Simulation summary

* CuAl₂O₄ spinel: GGA-PBE magnetic moment 0.14 μB per atom
* RbGaSnTe₄ in P4/nbm, No. 125: r2SCAN+rVV10 magnetic moment 0.00 μB per atom
* Cs6Fe4O9 in C2: r2SCAN meta-GGA magnetic moment 0.00 μB per atom
* CaNi₄B in P6/mmm, No. 191: GGA-PBE magnetic moment 0.00 μB per atom
* Li2TaC2 in P-3m1: GGA-PBE magnetic moment 0.00 μB per atom
* BiIrTe in P2₁3, No. 198: r2SCAN+rVV10 magnetic moment 0.00 μB per atom
* K2BaP6 in P6/mmm: r2SCAN+rVV10 magnetic moment 0.00 μB per atom
* NiGe in P6₃/mmc, No. 194: r2SCAN meta-GGA magnetic moment 0.00 μB per atom
* SrNb2O6 in P21/c: r2SCAN meta-GGA magnetic moment 0.00 μB per atom
* vacancy-ordered double perovskite Cs₂TiI₆: r2SCAN+rVV10 magnetic moment 0.00 μB per atom
* SrZn(CN₂)₂ in I4̄2d, No. 122: r2SCAN meta-GGA magnetic moment 0.00 μB per atom
* Mn₂CuAu₃Al₂ in Pn3̄m, No. 224: GGA-PBE magnetic moment 0.95 μB per atom
* BaTiVF₇ in Cc, No. 9: r2SCAN meta-GGA magnetic moment 0.00 μB per atom
* Cs₂AgTaS₄ in F222, No. 22: r2SCAN+rVV10 magnetic moment 0.00 μB per atom
* PdIF in Pc: rev-vdW-DF2 magnetic moment 0.00 μB per atom
* Li2ZnSiO4 in Pc: r2SCAN meta-GGA magnetic moment 0.00 μB per atom
* Ca₄Mn₂As₂Se₃ in P3̄m1, No. 164: r2SCAN+rVV10 magnetic moment 0.00 μB per atom
* ZrGeAs in P4/nmm: GGA-PBE magnetic moment 0.00 μB per atom
* Ca₂Zr₅O₁₂ in P1, No. 1: r2SCAN meta-GGA magnetic moment 0.00 μB per atom
* CsNbCl6 in C2/c: GGA-PBE magnetic moment 0.00 μB per atom
* SrCrO₃ in P4/mmm, No. 123: r2SCAN+U magnetic moment 0.00 μB per atom
* TiTaV₄ in F4̄3m, No. 216: GGA-PBE magnetic moment 0.00 μB per atom
* Cu(OH)F in Cc, No. 9: r2SCAN meta-GGA magnetic moment 0.00 μB per atom
* W₄B₂C₃ in R3̄m, No. 166: r2SCAN meta-GGA magnetic moment 0.00 μB per atom